Computed values

Task: estimate the PET-OMAD-S (machine-learned potential) result for monoclinic Hf₂IrPdSi₂ (P2₁/c) (superlattice with 2/2 periodicity).
Answer: incompressibility 184 GPa

Task: estimate the PBEsol+SOC result for cubic GdYAl₄ (F-43m) (superlattice with 1/1 periodicity).
Answer: N(E) within ~0.4 eV of EF 0.589 states/eV per atom, largest local spin magnetic moment μ_spin 6.878 μ_B and largest magnitude of the atomic orbital moment μL 0.034 μ_B

Task: estimate the r2SCAN meta-GGA result for cubic MnRhCoAl (F-43m).
Answer: E_f -0.59 eV per atom

Task: estimate the DFT (PBEsol) result for tetragonal Zr₂Nb₂AlGa (P4/nmm) (superlattice with 2/2 periodicity).
Answer: V/N 18.7 Å^3/atom

Task: estimate the r2SCAN meta-GGA result for tetragonal Co₃Pt (I4/mmm).
Answer: V/N 12.1 Å^3/atom

Q: What does r2SCAN meta-GGA give for tetragonal TaPdPtNi (P4/mmm) (superlattice with 2/2 periodicity)?
A: The N(E) within ~0.4 eV of EF is 0.443 states/eV per atom.

Task: estimate the HSE06 hybrid DFT result for tetragonal Eu₄Bi₂O (I4/mmm).
Answer: calculated energy band gap 0.00 eV

Task: estimate the HSE06 hybrid DFT result for Hf3Zr3FeSe2 (P31m) (2 + 2 superlattice).
Answer: E_f -0.54 eV per atom

Task: estimate the PET-OMat-S (machine-learned potential) result for rhombohedral NaSbSe₂ (R-3m).
Answer: E_f -0.64 eV per atom

Q: What does SOGGA give for monoclinic AlGa (C2/m) (superlattice with 4/4 periodicity)?
A: The V/N is 17.3 Å^3/atom.

Q: What does SevenNet-l3i5 (machine-learned potential) give for tetragonal LaPt₄ (I4/mmm)?
A: The V/N is 19.8 Å^3/atom.

Task: estimate the DFT (PBEsol) result for trigonal Sr₂Ni₂Cu₂SiGe (P3m1) (superlattice with 2/2 periodicity).
Answer: V/N 18.9 Å^3/atom